formula, space group, functional, volume per atom [Å³/atom]
Al3Pb, "Pm-3m, cubic", PET-OMAD-S (machine-learned potential), 20.4